Simulation summary

With MACE-MPA-0 (machine-learned potential), we obtain for Sb3O4I (P4/mmm) an isotropic shear modulus μ (Hill approximation) of 31.27 GPa, a Young's modulus (Voigt–Reuss–Hill average) of 82.66 GPa, an elastic modulus C11 of 137.4 GPa, an elastic modulus C12 of 81.78 GPa, an elastic modulus C13 of 42.43 GPa and an elastic modulus C33 of 106.4 GPa.